DFT results

When a 4-atom Cu cluster on TiN(111), with a full layer of O in the places of the next N, and H on one O in three (unreacted with the surface) is calculated with RPBE (remark: the same calculation in r2SCAN+rVV10 missed its lab check; an idealized termination; the flat form isn't level), the energy of the heaped or upright form less the flat-lying form is -1.08 eV.